DFT results

AlH(CH3)2F* → AlH(CH3)F* + CH3* on Al/Ru-terminated RuAl(110) by harmonic transition-state theory on optB88-vdW//rev-vdW-DF2 (remark: the same calculation in rev-vdW-DF2 missed its lab check on barriers) → log₁₀ of the forward rate constant k_f (s⁻¹) at 200 °C 10.7, log₁₀ of the forward rate constant k_f (s⁻¹) at 300 °C 11.1, log₁₀ of the forward rate constant k_f (s⁻¹) at 400 °C 11.3, lg(k_rev/s⁻¹) at 300 °C, site-normalised, unit coverages 3.5
Ge(100)-2×1 with the dangling bond of every dimer atom saturated by one H, etch step (*Ge)2Ge(OH)2 + HF(g) → (*Ge)GeF(OH)2 + *GeH (HF breaking the Ge-Ge back bond; once the site has reacted with 1 H2O), A_cell = 1.28 nm² by r2SCAN+rVV10 (remark: not checked against measurements) → pre-reaction adsorption energy (negative = favorable) -0.61 eV, ΔE_rxn from isolated reactants to product -0.20 eV
wurtzite GaN (P63mc), Li on Ga's site next to Mn on Ga's site, charge 0, spin 1, about Cs symmetry, nucleus: Ga with 4 N at 1.92 to 2.03 Å, 3.19 Å from the atom with the most spin, mean of 2 alike by HSE06 → ⁶⁹Ga nuclear quadrupole coupling eQV_zz/h 23.7 MHz, η_EFG 0.27, Voronoi spin population of the atom 0.008 electrons, l = 0 projected spin population in the atom's PAW sphere 0.003 electrons, p-projected spin magnetization within the atom's PAW sphere 0.006 electrons
amorphous Al2O3 on (-201) β-Ga2O3, Al atom (bonded to 4 O at 1.73 to 1.81 Å; 2.1 Å from the defect's centre; 4.0 Å into the amorphous Al2O3 from the interface) at an O vacancy (charge +2; 4.4 Å into the amorphous Al2O3 from the interface) in a stack by HSE06 ΔSCF (remark: atoms' shifts narrowly missed their lab check; one small model of the interface; the glass has partly ordered; the frozen core made Al's shifts 12% off in test molecules) → ΔE_B(Al 2p) relative to the same atom in the defect-free system 1.72 eV
SiMe3(NHSiMe3) adsorbed on bare wurtzite ZnO(10-10), coverage 0.54 per nm², intact by HSE06-D3//r2SCAN+rVV10 (remark: not checked against measurements; at best metastable, as a reacted form is lower in r2SCAN+rVV10) → E_ad (negative values indicate attraction to the surface) -1.81 eV
free-standing HfO2 slab (parent phase: polar orthorhombic Pca21, orientation: (010), cation layers: 6), polar axis c, 2×1 cell, bare, doped with 2 Y for Hf and 1 O vacancy per 53 Å² cell, dopants in the second cation layer at the face with the higher vacuum level before doping by r2SCAN on r2SCAN+rVV10 geometries (remark: the same calculation in r2SCAN+rVV10 missed its lab check; includes the doped film's leaving its phase with the dopants in the middle) → energy of segregation from the film centre (negative if exothermic) 0.209 eV per Y
Ru(0001) + 1/4 ML O (hcp hollows, 2×2), band of the C-H stretch of CH3 bonded to C (the lower in wavenumber of 2 such; one mode per cell) at the reacting site after the step ZnEt2 → ZnEt* + Et*, 1.0 nm² per periodic cell by rev-vdW-DF2 (remark: not checked against measurements; the product may have lower forms) → integrated IR absorption intensity per cell, polarised along the surface normal 11 km/mol
vanadium(III) nitride (#187), gallium diffusing by the vacancy mechanism, replacing vanadium, with a vanadium-site vacancy as its partner by r2SCAN (remark: a structure wasn't relaxed in its final electronic state) → gallium Bader net charge in the minimum-energy state 1.54 e, magnetic moment of Ga in the lowest-energy state 0.02 Bohr magnetons, relaxation volume in the lowest-energy state 0.6 Å^3, minimum Ga-N distance in the ground state 2.06 angstrom, minimum Ga-V distance in the ground state 2.61 angstrom
ordered Ga0.5Al0.5Sb (#115), Ni(Al) defect, ordered alloy by r2SCAN+rVV10 → nearest-neighbor Ni-Sb distance (charge state 0) 2.50 angstrom, off-center distance of the Ni dopant, charge state 0 0.06 angstrom, nearest-neighbor Ni-Sb distance (charge state -1) 2.48 angstrom, off-center distance of the Ni dopant, charge state -1 0.10 angstrom, nearest-neighbor Ni-Sb distance (charge state -2) 2.46 angstrom, off-center distance of the Ni dopant, charge state -2 0.06 angstrom
Ru_Al at the Σ5 (210)[001] STGB of CsCl-type NiAl, one solute per 0.73 nm² of boundary area by RPBE (remark: not checked against measurements) → solute-induced change in the work of separation per solute atom in the Rice-Wang model, solute staying where cleavage leaves it (negative = embrittling) 1.38 eV
amorphous In-Zn oxide (In:Zn = 5:1), In atom (bonded to 5 O; to 6 O without the defect; 3.08 Å from the defect) at interstitial H (charge -1; as a hydroxyl; nearest metals In at 2.6 Å, In at 2.7 Å, In at 2.7 Å, In at 3.0 Å and In at 3.1 Å) by LAK on r2SCAN geometries (remark: such values missed their lab check, which had only other elements; a learned potential made the glass; it may ionize in a larger cell; metals trap two of the electrons, and in HSE06 such forms are almost never as stable as charge +1; includes a lasting rearrangement of the glass; the sign means little, as η is near 1) → ¹¹⁵In NMR quadrupolar coupling parameter C_Q 180 MHz
amorphous In-Ga-Zn-O (In:Ga:Zn = 1:1:4), In atom (neighbours O at 2.10, 2.11, 2.12, 2.15 and 2.23 Å; nearest metal Zn at 2.98 Å; 4.83 Å from the defect) at an O vacancy holding one H (charge 0; as H on metal; the missing O was bonded to 1 Ga and 2 Zn; nearest metals Zn at 1.7 Å, Ga at 1.8 Å, Zn at 2.1 Å, Zn at 3.1 Å and Zn at 3.2 Å) by HSE06 on r2SCAN geometries (remark: a learned potential made the glass; it may ionize in a larger cell; this form is never the stable one in HSE06) → site-projected s spin magnetisation (PAW sphere) 0.005 electrons, p-projected spin density integrated over the atomic PAW sphere 0.002 electrons, on-site d spin population (PAW sphere) 0.001 electrons
unsupported (001) nanosheet comprising 6 cationic layers of m-ZrO2 (P21/c), 2 × 1 lateral supercell, no passivation, La_Zr ×1 and F_O ×1 per 54 Å² cell, dopants in the mid-slab layers by PBEsol on r2SCAN+rVV10 geometries (remark: not checked against measurements) → lanthanum dissolution energy (hexagonal La2O3 + HF in, monoclinic ZrO2 + H2O out) -0.635 eV per La, absolute change on doping in the vacuum-level difference between the two faces 0.01 eV
pristine am-Al2O3 surface, surface Al atom (bonded to 5 O; 2.4 Å below the adsorbate-free surface's top heavy atom) beside intact adsorbed PH3, adsorption density 0.90 nm⁻² by r2SCAN ΔSCF on r2SCAN+rVV10 geometries (remark: its lab check passed, but had no case like this; one small patch, and a learned potential made the glass) → Al 2p3/2 BE shift from the substrate signal 0.26 eV, Al 2p3/2 XPS shift due to initial-state effects, measured from the substrate's own peak 0.13 eV, final-state (screening) contribution to the Al 2p3/2 binding energy shift from the substrate line 0.13 eV
initially bare Ag(111), after adsorbing 4.6 Br per nm², 0.86 nm² cell by r2SCAN+rVV10 → back bonds broken per computational cell 0
FeMn2(CO)14 in the solid state, molecular solid crystallizing in C2/m, primitive cell containing 2 formula units by r2SCAN-D4//rev-vdW-DF2 (remark: the same calculation in rev-vdW-DF2 missed its lab check on differences between like compounds) → electronic energy change on sublimation (no vibrational terms) 110.5 kJ/mol, heat of sublimation at 298 K 105.7 kJ/mol, D4 London dispersion contribution to the sublimation energy (no vibrations) 75.6 kJ/mol